r²SCAN+rVV10 gives a top Si atom (originally bonded to 3 O and 1 F) carrying 1 tfac (the surface has 1 F fewer; tfac = trifluoroacetylacetonate) on F-covered α-cristobalite SiO2(101), 4.9 F per nm² (cell area 1.63 nm²) an atoms-in-molecules (AIM) Bader charge of Si of 3.36 e, a sum of the Bader charges of the ligands of -0.82 e, an outward shift of the Si atom of 0.17 Å, a length of the shortest bond between Si and a surface atom of 1.63 Å and a number of unbroken bonds between the Si atom and the surface of 3.